Crystal; Space group; Case; Functional; Surface energy σ [J/m²]
tetragonal CsSrBi; P4/nmm, no. 129; (0 0 1) facet; DFT-r2SCAN; 0.14
cubic KTaSb2O6; Pa-3, no. 205; (1 0 0) facet; DFT-r2SCAN; 0.60
rhombohedral Na6LiSc14As7S14; R-3, no. 148; (11-26) facet; r2SCAN+rVV10; 0.84
monoclinic MgAu2O4; C2/c, no. 15; (0 1 0) facet; DFT-r2SCAN; 0.54